DFT results

monoclinic Ga$_{10}$Cu$_{3}$FeBa$_{2}$ [Cm] | PET-OMat-S (machine-learned potential) | Hill shear modulus 35.50 GPa | polycrystalline Young's modulus (Hill) 88.39 GPa | frequency of the highest optical mode at Γ in the computed cell 294.8 cm^-1 | mixing energy relative to BaFe$_{2}$Ga$_{5}$ and BaCu$_{2}$Ga$_{5}$ in the Immm structure -4.798 meV/atom | VRH Poisson's ratio 0.245 | polycrystalline longitudinal sound velocity 4.001 km s⁻¹
Zr3Pt2NiGe3 [Imm2] | MACE-MPA-0 (machine-learned potential) | Hill shear modulus 60.58 GPa | polycrystalline Young's modulus (Hill) 161.8 GPa | frequency of the highest optical mode at Γ in the computed cell 222.5 cm^-1 | VRH Poisson's ratio 0.335 | polycrystalline longitudinal sound velocity 5.167 km s⁻¹ | transverse wave speed c$_{T}$ in a polycrystalline solid 2.573 km s⁻¹
tetragonal Zn$_{2}$Pt$_{3}$V [P4/mmm] | MACE-MPA-0 (machine-learned potential) | Hill shear modulus 76.47 GPa | polycrystalline Young's modulus (Hill) 202.9 GPa | stiffness matrix element C11 320.4 GPa | stiffness matrix element C12 115.0 GPa | stiffness matrix element C13 161.7 GPa | stiffness matrix element C33 244.2 GPa
orthorhombic Ga$_{2}$InBP$_{4}$ [Amm2] | r2SCAN meta-GGA | Hill shear modulus 53.23 GPa | polycrystalline Young's modulus (Hill) 132.8 GPa | VRH Poisson's ratio 0.247 | calculated Vickers hardness (empirical relation) 8.037 GPa | polycrystalline longitudinal sound velocity 6.159 km s⁻¹ | transverse wave speed c$_{T}$ in a polycrystalline solid 3.569 km s⁻¹
monoclinic GaAlRu$_{8}$TaZr$_{5}$ [P2/m] | PET-OMat-S (machine-learned potential) | Hill shear modulus 87.80 GPa | polycrystalline Young's modulus (Hill) 228.1 GPa | frequency of the highest optical mode at Γ in the computed cell 296.1 cm^-1 | mixing energy relative to Zr$_{5}$TaRu$_{8}$Ga$_{2}$ and Zr$_{5}$TaRu$_{8}$Al$_{2}$ in the P2/m structure -0.437 meV/atom | VRH Poisson's ratio 0.299 | polycrystalline longitudinal sound velocity 5.595 km s⁻¹
orthorhombic HfSiC$_{2}$ [Pmc2$_{1}$] | PET-OMat-S (machine-learned potential) (remark: doubtful: the cell is unstable against strain in DFT) | Hill shear modulus 63.62 GPa | polycrystalline Young's modulus (Hill) 169.8 GPa | VRH Poisson's ratio 0.334 | polycrystalline longitudinal sound velocity 5.842 km s⁻¹ | transverse wave speed c$_{T}$ in a polycrystalline solid 2.915 km s⁻¹ | θ$_{D}$ from the mean sound velocity 416.4 K
orthorhombic Co$_{2}$Fe$_{3}$Si$_{3}$ [Cmmm] | DFT (PBEsol) | Hill shear modulus 97.98 GPa | polycrystalline Young's modulus (Hill) 259.7 GPa | frequency of the highest optical mode at Γ in the computed cell 386.6 cm^-1 | VRH Poisson's ratio 0.326 | polycrystalline longitudinal sound velocity 7.194 km s⁻¹ | transverse wave speed c$_{T}$ in a polycrystalline solid 3.659 km s⁻¹
cubic Co$_{6}$BSn$_{2}$ [Fm-3m] | MACE-MPA-0 (machine-learned potential) | Hill shear modulus 66.67 GPa | polycrystalline Young's modulus (Hill) 177.4 GPa | stiffness matrix element C11 241.8 GPa | stiffness matrix element C12 141.2 GPa | stiffness matrix element C44 80.52 GPa | VRH Poisson's ratio 0.331